Calculations on In2Al2BAs3P2 (Cm, #8) with PBEsol yield a formation energy of -0.2 eV/atom.
Calculations on a (010)-oriented surface of FeSbSe (P21/c, #14) (slab thickness = 12.1 Å) with r2SCAN yield a surface energy of 1.0 J/m2.
Calculations on a sheet of AuI (C2/m, #12) (1-layer slab) with HSE06+D3(BJ) yield a calculated band gap of 2.7 eV.
With HSE06, we obtain for Cs7KCd4Pb4 (Cm, #8) (close dopant pair) a calculated widest gap near the Fermi level of 0.459 eV and a calculated gap between filled and empty levels of 0.459 eV.